First-principles data

| Compound | Symmetry | Theory | K0 [GPa] |
|---|---|---|---|
| hexagonal Ag3Cu2Sr | P6/mmm | r2SCAN meta-GGA | 79 |